Simulation summary

Formula & Case & Functional & Remark & Harmonic free energy of adsorption at 10 Pa and 200 °C [eV] & Harmonic free energy of adsorption at 10 Pa and 300 °C [eV] & Harmonic free energy of adsorption at 10 Pa and 400 °C [eV] \\
\hline
SiI2* on tetragonal MoSi2(110) (Mo/Si termination) & - & RPBE//rev-vdW-DF2 & the same calculation in rev-vdW-DF2 missed its lab check on binding energies; some starts fell apart, so it may be short-lived & -0.74 & -0.48 & -0.21 \\
ZrF3 adsorbed on a Si-terminated ZrSi2(021) slab (axes c < a < b) & - & optB88-vdW//rev-vdW-DF2 & the same calculation in rev-vdW-DF2 missed its lab check on binding energies & -1.62 & -1.34 & -1.06 \\
Al(iPr-amd)(C2H5)2 adsorbed on Al-terminated NiAl(100) & iPr-amd: N,N'-diisopropylacetamidinate & r2SCAN+rVV10//rev-vdW-DF2 & the same calculation in rev-vdW-DF2 missed its lab check on binding energies; a bond is so stretched that an adsorbate may be little more than its pieces & -0.68 & -0.31 & 0.06 \\
HF adsorbate on Ni2Al3(10-11), Al-terminated & - & optB88-vdW//rev-vdW-DF2 & the same calculation in rev-vdW-DF2 missed its lab check on binding energies & 0.60 & 0.80 & 1.00 \\
AlI* on Al/Cu-terminated θ-CuAl2(101) & - & r2SCAN+rVV10//rev-vdW-DF2 & the same calculation in rev-vdW-DF2 missed its lab check on binding energies & -1.28 & -1.04 & -0.79 \\
CH3 adsorbed on the Al/Cu-terminated (001) surface of η2-CuAl, indexed with b < c < a & - & r2SCAN+rVV10//rev-vdW-DF2 & the same calculation in rev-vdW-DF2 missed its lab check on binding energies & -1.13 & -0.91 & -0.68 \\
Sc(MeCp)3 adsorbed on Sc/Si-terminated ScSi(010) (axes c < a < b) & - & r2SCAN+rVV10//rev-vdW-DF2 & the same calculation in rev-vdW-DF2 missed its lab check on binding energies; an adsorbed state has a lower form, perhaps behind a barrier & -0.48 & -0.15 & 0.18 \\
adsorbed SiF3N(CH3)2 on Co/Si-terminated CoSi2(110) & - & optB88-vdW//rev-vdW-DF2 & the same calculation in rev-vdW-DF2 missed its lab check on binding energies & 0.70 & 0.97 & 1.24 \\
C2H6 on the (100) surface of rhodium & - & r2SCAN+rVV10//rev-vdW-DF2 & the same calculation in rev-vdW-DF2 missed its lab check on binding energies & 0.53 & 0.73 & 0.92 \\
CpH on the Al/Ru-terminated RuAl(110) surface & - & rev-vdW-DF2 & this method missed its lab check on binding energies & -0.72 & -0.44 & -0.17 \\
IrF6 on the (100) surface of iridium & - & r2SCAN+rVV10//rev-vdW-DF2 & the same calculation in rev-vdW-DF2 missed its lab check on binding energies & -1.64 & -1.39 & -1.15 \\
Hf(CH3)2Cp2 adsorbed on Si-terminated HfSi(210) (axes b < c < a) & - & rev-vdW-DF2 & this method missed its lab check on binding energies & 0.14 & 0.42 & 0.71 \\